Calculated properties

| Compound | Symmetry | Method | Result | observed |
|---|---|---|---|---|
| FeSi-type OsSi | P213 | r²SCAN+rVV10 | net magnetic moment μ 0.00 μB/atom | - |
| CaMn2O4 | #11 | r²SCAN+U+rVV10 | crystallographic density Dx 4.17 g/cm^3 | CaMn2O4 (marokite, Pbcm): density = 4.64 g/cm³ (single crystal) |